First-principles data

crystal, space group, system, method, remark, result
TiCl2, "Fmm2, orthorhombic", "atomically thin sheet, 4 layers", r2SCAN+D3(BJ), -, calculated direct band gap 1.137 eV
FeAl2, "Fddd, orthorhombic", "V_{Al}^× defect, 48-atom cell", r2SCAN, "doubtful: the moment doesn't fit the electron count, so bands are partly filled on this k-mesh", M_tot per cell 2.852 μ_B; maximum atom-resolved spin moment 2.219 μ_B
Zr3PtN, "Cmcm, orthorhombic", "V_{Zr}^× defect (14-fold site), 30-atom cell", HSE06, -, density of states within about 0.4 eV of the Fermi energy 0.482 states/eV per atom
CaCu2GaGe, "Imm2, orthorhombic", "V_{Ge}^× defect, 25-atom cell", r2SCAN+SOC, -, density of states within about 0.4 eV of the Fermi energy 0.373 states/eV per atom
CoRh3Sb8, "P1, triclinic", -, HSE06, -, calculated band-gap energy 0.0 eV
In5AlAs4Sb2, "P3m1, trigonal", "In_{As}^× defect (site 2 of 4), 36-atom cell", PBEsol, "doubtful: the moment doesn't fit the electron count, so bands are partly filled on this k-mesh", M_tot per cell 1.114 μ_B; maximum atom-resolved spin moment 0.127 μ_B
α-MoO3, "Pnma, orthorhombic", "Fe_{Mo} defect, 25% Fe", HSE06, -, calculated E_gap (HOMO-LUMO) 0.800 eV; M_tot per cell 2 μ_B; maximum atom-resolved spin moment 1.890 μ_B
SrCo3Rh2P2, "Cm, monoclinic", -, PBEsol, -, atomic volume 14 Å³/atom
(10-10)-oriented GdNiAl surface, "P-62m, hexagonal", 5.9 Å film, PBEsol+SOC, -, net spin moment 2.4 μB per atom
Cr4AuGaC2, "P-6m2, hexagonal", "Ga_{Cr}^× defect (site 1 of 2), 32-atom cell", PBEsol+DMFT, -, max. long-lived d moment (PM state) 0.864 μ_B; largest instantaneous d-shell magnetic moment 2.139 μ_B
(010)-oriented Sr3InAlSi2 surface, "Imm2, orthorhombic", 11.9 Å film, r2SCAN, -, specific surface energy 0.9 J/m^2
Cs2ScCoBr6, "P-3m1, trigonal", "V_{Br}^× defect, 30-atom cell", B3LYP, -, calculated max. energy gap near E_F 1.866 eV; calculated E_gap (HOMO-LUMO) 1.866 eV; M_tot per cell 5 μ_B; maximum atom-resolved spin moment 1.918 μ_B
(110)-oriented RhAu8 surface, "I4/mmm, tetragonal", 12.1 Å film, PBEsol, -, density of states within about 0.2 eV of the Fermi energy 0.519 states/eV per atom
BaHBr2, P2/m, "Sr substituting for Ba (10-fold site), 1 in 8", B3PW91, -, calculated max. energy gap near E_F 6.165 eV; calculated E_gap (HOMO-LUMO) 6.165 eV
TiCu2Al, Fm-3m, "Mg substituting for Al, 1 in 8", r2SCAN+SOC, -, density of states within about 0.4 eV of the Fermi energy 0.396 states/eV per atom
MoSeTe, "P63mc, hexagonal", "atomically thin sheet, 4 layers", rev-vdW-DF2, doubtful, E_vac − E_F 5.7 eV
RaMnSbF, P4/nmm, "(100) surface, 9.0 Å film", HSE06, not the ground state, density of states within about 0.2 eV of the Fermi energy 0.242 states/eV per atom; near-E_F spin polarization 91.75 %; maximum atom-resolved spin moment 4.094 μ_B
Ta7Mo, -, "(100)-cut slab, about 9 Å thick ({110} on the underlying cubic axes), with W for the outermost Mo", SG4, -, E_vac − E_F 4.7 eV
(11-20)-oriented Rh3Co4 surface, "R-3m, rhombohedral", 5.2 Å film, r2SCAN+rVV10, -, E_vac − E_F 4.4 eV
Ba4CaInAl5, "P-6m2, hexagonal", "In_{Ca}^× defect, 44-atom cell", PBEsol, -, density of states within about 0.4 eV of the Fermi energy 0.591 states/eV per atom
TiPtS4, "P-3m1, trigonal", "Ta_{Ti} defect, 1 in 4", PET-OMat-S (machine-learned potential), doubtful: it includes the strain energy of another functional's geometry, substitutional energy 0.6 eV
H2P2ZrO6, "P-3, trigonal", "atomically thin sheet, 2 layers", r2SCAN, -, calculated direct band gap 5.237 eV
Li4HF3, "Pm-3m, cubic", "V_{H}^× defect, 32-atom cell, from the pure elements", SevenNet-l3i5 (machine-learned potential), -, defect formation energy 0.6 eV
A15 V3Co, -, "Pb_{V} defect, 1 in 24", r2SCAN, -, density of states within about 0.4 eV of the Fermi energy 0.940 states/eV per atom
PtNb2Te6, "C2/m, monoclinic", "atomically thin sheet, 1 layer", vdW-DF-C09, -, E_vac − E_F 4.7 eV
W2TiMoS8, "P3m1, trigonal", "Sb_{Mo} defect, 1 in 4", r2SCAN+rVV10+SOC, -, substitutional energy 5.6 eV
Ba2V2Ni2As3P, C2, -, PBEsol, -, heat of formation -0.8 eV per atom
Y2Pt6Al, C2/m, -, PBEsol, -, density of states within about 0.2 eV of the Fermi energy 0.442 states/eV per atom; G_VRH 61.93 GPa; E_VRH 166.3 GPa; ν_VRH 0.343; longitudinal wave speed c_L in a polycrystal 4.240 km s⁻¹; v_t (polycrystal) 2.074 km s⁻¹
Pd2Mn2PtNi2, "Amm2, orthorhombic", -, MACE-MPA-0 (machine-learned potential), not the ground state, heat of formation -0.1 eV per atom
(11-20)-oriented Ti4SiC2S surface, "P-6m2, hexagonal", 7.7 Å film, r2SCAN, -, E_vac − E_F 3.5 eV
SrMg6Ge2, "P4/mmm, tetragonal", "As_{Ge} defect, 1 in 8", r2SCAN, -, lattice parameter a 4.464 Å; c lattice constant 10.42 Å; avg. dopant–NN distance (5 neighbors) 2.766 Å; per-atom volume change ΔV/V_0 -0.001 %
orthorhombic BaSiO3, -, "S_{O} defect (site 2 of 3), 1 in 24", r2SCAN, -, calculated max. energy gap near E_F 4.932 eV; calculated E_gap (HOMO-LUMO) 4.932 eV